With TASK on r2SCAN geometries, we obtain for MgZnO2 (Pmc21) with Ga replacing 6.25% of the Zn atoms, i.e. 1.3×10²¹ Ga atoms per cm³ (atomically ordered alloy, neutral dopants on a regular lattice, r2SCAN cell of the dopant-free crystal, SOC off) (remark: the same calculation in HSE06 missed its lab check) an optical effective mass along a (undoped host with as many electrons in rigid bands) of 0.502 m_e, an optical effective mass along b (undoped host with as many electrons in rigid bands) of 0.531 m_e and an optical effective mass along c (undoped host with as many electrons in rigid bands) of 0.513 m_e.